First-principles data

r2SCAN on r2SCAN+rVV10 geometries predicts that reacted SiH3(NiPr2) (split into C6H16NSi (on Al and O) and H (on Al)) on bare (0001) surface of α-Al2O3 (adsorbate coverage of 0.73 per nm²) (remark: other products may be lower) has a vacuum level with the adsorbate relative to that of the adsorbate-free surface of -0.54 eV.
HSE06 on r2SCAN geometries gives an O atom (bonded to 2 In, 1 Ga and 1 Zn; 3.51 Å from the defect) at interstitial H (charge +1; as a hydroxyl; nearest metals Ga at 2.6 Å, Zn at 2.6 Å, Ga at 2.6 Å, Ga at 2.9 Å and Ga at 3.3 Å) in amorphous 2:3:1 indium-gallium-zinc oxide (remark: such values missed their lab check; a learned potential made the glass) a C_Q(¹⁷O) of -2.70 MHz.